First-principles data

Mo2Ti3, (0001)-oriented film, approximately 9 Å thick, {111} in cubic notation, with manganese replacing the outermost titanium
functional: PBEsol
density of states within about 0.2 eV of the Fermi level: 0.929 states/eV per atom

BV2 (P-3m1)
functional: r²SCAN
computed band gap: 0.0 eV

monoclinic Fe4Si3Ge5 (C2, #5)
functional: optPBE-vdW
volume: 16 Å³/atom

tetragonal Al4RhRu3 (P4/mmm, #123)
functional: r2SCAN+SOC
remark: doubtful: it includes the strain energy of another functional's geometry
formation energy: -0.8 eV/atom

hexagonal Al3CuPd2La3(10-10) surface (P-62m, #189), film thickness 6.3 Å
functional: r²SCAN
work function: 2.5 eV

tetragonal Ru2WTa3 (P4/mmm, #123)
functional: r²SCAN
lattice constant a: 3.189 Å
lattice constant c: 9.498 Å
density: 15.97 g/cm³
mean distance to the nearest neighbour: 2.733 Å
shortest distance between two atoms: 2.722 Å

LaAl3Si (I4mm), Ga substituting for Al (5-fold site), 1 in 15
functional: LAK
remark: doubtful: it includes the strain energy of another functional's geometry
substitution energy: -0.3 eV

monoclinic Ga3In3B2As8 (Pm, #6), Mg substitutional on In (Mg_In) (site 1 of 3), 1/6 substitution
functional: r2SCAN+D3(BJ)-ATM
remark: doubtful
substitution energy: -0.3 eV